{"formula": "o-HfO2", "sg": "Pca21, No. 29", "case": "Al–N defect pair (AlHf–NO), q = -1, S = 1/2, 3-fold coordinated O site with a mean Hf–O distance of 2.10 Å, approximate C1 symmetry", "xc": "DD-PBE0 on HSE06 geometries", "remark": "the electron may be partly the host's own", "net spin on all the Al atoms [electrons]": 0.00, "net spin on all the Hf atoms [electrons]": -0.01, "net spin on all the N atoms [electrons]": 0.86, "net spin on all the O atoms [electrons]": 0.15}